Computed values

Task: estimate the HSEsol result for CsCu3S2 (#164).
Answer: mean atomic volume 27.1 Å^3/atom

Q: What does r2SCAN+U give for LiNi3O6 (#146)?
A: The highest magnetic moment on any atom is 1.12 μ_B, the μ_0M is 0.13 T, the abs(P(E_F)) is 100 % and the energy gain of the FM state over the most stable alternative spin configuration is 27 meV per magnetic atom.